AcTlI, neutral Tl-on-I antisite in a sheet, 24-atom cell
functional: GGA-PBEsol
net μ$_{spin}$ per cell: 2 Bohr magnetons
highest spin magnetic moment among all atomic sites: 0.566 Bohr magnetons

Hf2PtS3Se3, sheet
functional: GGA-PBEsol
VBM depth below vacuum: 5.5 eV